DFT results

With r2SCAN+rVV10, we obtain for the reaction La-O + CH3OH → La-OCH3 + H-O of one molecule with one La-O bond in non-crystalline LaAlO$_{3}$ (site: 2.64 Å La–O bond (typical), attacked La CN 7 (O), leaving O with 2 Al and 1 La neighbours at 92° and 113° to the bond, end point of the reaction) (remark: a learned potential made the glass; other bonds change too; the attacked bond doesn't fully break) a separation between the La under attack and the departing O of 3.09 Å, a La–O_mol distance at the attacked La of 2.42 Å, a r(O_mol···H_transferred) of 1.97 Å and a separation between the departing oxygen and the hydrogen being transferred of 0.98 Å.